compound & system & method & remark & result \\
\hline
CdI2-type HfS$_2$ & interstitial Al & HSE06 & a further charge may be stable; a lower state may be missing; this method missed its lab check & highest stable charge 3 e; lowest stable charge 0.00 e \\
hexagonal La$_2$O$_3$ & Br incorporated on the O sublattice, 1a site, nearest neighbours 6 La + 6 O, d$_{avg}$ = 2.94 Å & r²SCAN with HSE06 band edges & a lower state may be missing; a further charge may be stable; this method missed its lab check & highest stable charge 1 e \\